crystal	space group	theory	result
BaSr2LaO4	Cm	MACE-MPA-0 (machine-learned potential)	polycrystalline shear modulus in the Voigt-Reuss-Hill approximation 41.14 GPa; VRH Young's modulus 102.6 GPa; highest zone-center phonon frequency of the computed cell 307.4 1/cm; Ba3LaO4–Sr3LaO4 mixing energy (C2/m endmembers as reference) 5.772 meV atom⁻¹; isotropic Poisson ratio (VRH) 0.247; polycrystalline longitudinal elastic wave velocity vl 4.681 km/s
ordered BCl1.5I1.5	Pm	rVV10	polycrystalline shear modulus in the Voigt-Reuss-Hill approximation 3.20 GPa; VRH Young's modulus 8.54 GPa; isotropic Poisson ratio (VRH) 0.335
TaAu5	C2/m	PET-OMAD-S (machine-learned potential)	polycrystalline shear modulus in the Voigt-Reuss-Hill approximation 38.34 GPa; VRH Young's modulus 107.0 GPa; isotropic Poisson ratio (VRH) 0.395; polycrystalline longitudinal elastic wave velocity vl 3.414 km/s; transverse sound velocity vt of the polycrystalline aggregate 1.423 km/s; Debye temperature ΘD from the average sound velocity 186.2 K
Rb2CaMgSb2	P-4m2	SOGGA	polycrystalline shear modulus in the Voigt-Reuss-Hill approximation 11.93 GPa; VRH Young's modulus 30.16 GPa; C11 44.07 GPa; C12 9.53 GPa; C13 13.42 GPa